Q: What does DFT (PBE) give for a sheet of LaOBiSeS?
A: The directional harmonic mean hole mass ⟨1/m_h*⟩⁻¹ is 0.112 m0.

Q: What does DFT-LDA give for a free-standing 2D crystal of BN (P-6m2) (N = 3 layers)?
A: The directional harmonic mean hole mass ⟨1/m_h*⟩⁻¹ is 1.217 m0.

Task: estimate the DFT (PBEsol) result for Rb2KAsCl6 (Fm-3m).
Answer: directional harmonic mean hole mass ⟨1/m_h*⟩⁻¹ 1.475 m0

Q: What does DFT (PBE) give for Ge5S2Te3 (Cm)?
A: The directional harmonic mean hole mass ⟨1/m_h*⟩⁻¹ is 0.070 m0.

Q: What does r2SCAN meta-GGA give for Ga₂In₂SbP₃ (Cmm2)?
A: The directional harmonic mean hole mass ⟨1/m_h*⟩⁻¹ is 0.122 m0, the Hill shear modulus is 37.71 GPa, the E_Hill is 95.31 GPa, the maximum phonon frequency at Γ (simulation cell) is 325.9 cm⁻¹, the E_mix (ref. In₄SbP₃ and Ga₄SbP₃, both P-43m) is 24.47 meV atom⁻¹ and the Poisson's ratio ν_H in the Hill approximation is 0.264.

Task: estimate the DFT (PBEsol) result for PbGe₂Si₉C₁₂ (P3m1).
Answer: directional harmonic mean hole mass ⟨1/m_h*⟩⁻¹ 0.802 m0 and E_mix (ref. PbSi₃C₄ and GeSi₃C₄, both P-43m) 5.871 meV atom⁻¹

Task: estimate the rev-vdW-DF2 result for ordered W₀.₅Mo₀.₅Te₂ (C2/m) (remark: doubtful).
Answer: directional harmonic mean hole mass ⟨1/m_h*⟩⁻¹ 1.493 m0

Q: What does rSCAN give for SnSi₅ (I-4m2)?
A: The directional harmonic mean hole mass ⟨1/m_h*⟩⁻¹ is 0.190 m0.

Task: estimate the DFT-LDA result for Hf₂S₂TeSe (P-1) (remark: doubtful: the gap is so narrow that the bands may be inverted).
Answer: directional harmonic mean hole mass ⟨1/m_h*⟩⁻¹ 0.360 m0

Task: estimate the optB88-vdW result for a free-standing 2D crystal of ordered In₀.₅Ga₀.₅Se (P6₃mc) (N = 4 layers) (remark: doubtful).
Answer: directional harmonic mean hole mass ⟨1/m_h*⟩⁻¹ 1.687 m0

Q: What does DFT (PBEsol) give for In2Al3As3P2 (Imm2)?
A: The directional harmonic mean hole mass ⟨1/m_h*⟩⁻¹ is 0.367 m0 and the E_mix (ref. In₂Al₃P₅ and In₂Al₃As₅, both Imm2) is 2.722 meV atom⁻¹.

Task: estimate the GLLB-SC result for orthorhombic SiP₂ (Pbam).
Answer: directional harmonic mean hole mass ⟨1/m_h*⟩⁻¹ 0.779 m0

Q: What does DFT-LDA give for a free-standing 2D crystal of monoclinic GeAs (1L)?
A: The directional harmonic mean hole mass ⟨1/m_h*⟩⁻¹ is 0.378 m0.

Task: estimate the DFT (PBEsol) result for Hf2TiSi3O12 (P2) (remark: doubtful).
Answer: directional harmonic mean hole mass ⟨1/m_h*⟩⁻¹ 2.215 m0

Task: estimate the AM05 result for YInHf2O7 (C2) (remark: doubtful).
Answer: directional harmonic mean hole mass ⟨1/m_h*⟩⁻¹ 2.961 m0

Task: estimate the DFT-LDA result for a free-standing 2D crystal of PtHfS₂Se₂ (Pm) (1L).
Answer: directional harmonic mean hole mass ⟨1/m_h*⟩⁻¹ 0.283 m0

Q: What does optB88-vdW give for a free-standing 2D crystal of CdI2-type HfSe₂ (1L)?
A: The directional harmonic mean hole mass ⟨1/m_h*⟩⁻¹ is 0.185 m0.

Task: estimate the PBE+D3(BJ) result for a free-standing 2D crystal of ordered SnS₀.₅Se₁.₅ (P2₁/m) (N = 2 layers).
Answer: directional harmonic mean hole mass ⟨1/m_h*⟩⁻¹ 0.318 m0

Q: What does DFT (PBE) give for Sc3AlO6 (R3) (remark: doubtful)?
A: The directional harmonic mean hole mass ⟨1/m_h*⟩⁻¹ is 1.428 m0.

Q: What does vdW-DF-cx give for a sheet of In6Se5S (Cm) (1 layer) (remark: doubtful)?
A: The directional harmonic mean hole mass ⟨1/m_h*⟩⁻¹ is 4.746 m0.

Q: What does PBEsol+D3 give for Ga2AlAs3 (Cc)?
A: The directional harmonic mean hole mass ⟨1/m_h*⟩⁻¹ is 0.164 m0.

Q: What does DFT (PBEsol) give for NbBiNa₂O₆ (Fm-3m) (remark: doubtful)?
A: The directional harmonic mean hole mass ⟨1/m_h*⟩⁻¹ is 1.534 m0.

Q: What does rSCAN give for a sheet of Hf2TiS6 (C2/m) (1 layer)?
A: The directional harmonic mean hole mass ⟨1/m_h*⟩⁻¹ is 0.236 m0.

Q: What does r2SCAN meta-GGA give for a free-standing 2D crystal of GaInSeTe (R3m) (1L)?
A: The directional harmonic mean hole mass ⟨1/m_h*⟩⁻¹ is 2.999 m0.

Q: What does PBE+D3(BJ) give for a free-standing 2D crystal of MoWSe₃Te (Pmn2₁) (N = 2 layers) (remark: doubtful)?
A: The directional harmonic mean hole mass ⟨1/m_h*⟩⁻¹ is 0.614 m0.

Task: estimate the r2SCAN+D3(BJ) result for a free-standing 2D crystal of HfSSe (C2/m) (1L).
Answer: directional harmonic mean hole mass ⟨1/m_h*⟩⁻¹ 0.227 m0

Q: What does revTPSS give for a free-standing 2D crystal of 2H-WTe₂ (1L)?
A: The directional harmonic mean hole mass ⟨1/m_h*⟩⁻¹ is 0.428 m0.

Q: What does revTPSS give for Na₃PSe₄ (P-42₁c)?
A: The directional harmonic mean hole mass ⟨1/m_h*⟩⁻¹ is 0.746 m0.

Task: estimate the DFT (PBE) result for CdZn₃Mg₂SSe₅ (P3m1).
Answer: directional harmonic mean hole mass ⟨1/m_h*⟩⁻¹ 0.443 m0 and E_mix (ref. Mg₂Zn₄SSe₅ and Mg₂Cd₄SSe₅, both P3m1) 13.25 meV atom⁻¹

Q: What does DFT-LDA give for a free-standing 2D crystal of ZnSnS₂ (R3m) (1L)?
A: The directional harmonic mean hole mass ⟨1/m_h*⟩⁻¹ is 1.945 m0.

Q: What does r2SCAN meta-GGA give for ordered PbS₀.₈Se₀.₂ (R-3m) (remark: doubtful)?
A: The directional harmonic mean hole mass ⟨1/m_h*⟩⁻¹ is 0.129 m0.

Task: estimate the r2SCAN meta-GGA result for M-TaYO₄ (C2/c).
Answer: directional harmonic mean hole mass ⟨1/m_h*⟩⁻¹ 1.863 m0